{"formula": "dried amorphous SiO2, with strained, exposed Si and 1.4 free OH per nm²", "case": "C atom (in C3H8N; bonded to 3 H and N) of reacted Zr(NEtMe)4 (split into C9H24N3Zr (on O and Si) and C3H8N (on Si)), coverage 0.69 per nm²", "xc": "PBEsol ΔSCF on r2SCAN+rVV10 geometries", "remark": "not checked against measurements; one small patch, and a learned potential made the glass; the surface is metastable, as it has a lower form; other products may be lower", "core-level C 1s binding-energy shift (relative to C bonded to 3 H and N in gaseous Zr(NEtMe)4, a mean over 4 such atoms) [eV]": -0.40}